Simulation summary

At the transition-state theory on optB88-vdW//r2SCAN+rVV10 level, tetraisopropoxohafnium adsorbed on a-HfO₂ with a surface OH coverage of 6.7 per nm² (A = 2.39 nm², P = 10 Pa) (remark: not checked against measurements; one patch of a glass that a learned potential made) shows a lg θeq for molecular adsorption at 250 °C, with no reactions considered of 0.0.